tetragonal Al2Rh2Ir2CdMg in P-4m2, no. 115 | r2SCAN | excess enthalpy over a mechanical mixture of F-43m MgIrRhAl and F-43m CdIrRhAl 2.122 meV/atom